Calculated properties

formula	case	theory	mean length of its Cl-Ru bonds to the surface (before the kick) [Å]	Bader charge of the kicked Cl (before the kick) [e]	mean Bader charge of the Ru bonded to it (before the kick) [e]
(0001) surface of ruthenium, initially bare, with 4.0 chlorine atoms added per square nanometer	recoil ejection of Cl from the surface, 0.76 nm² slab at 0 K, outermost Cl launched along the outward normal, 3 bonds to substrate Ru	r2SCAN meta-GGA	2.49	-0.46	0.10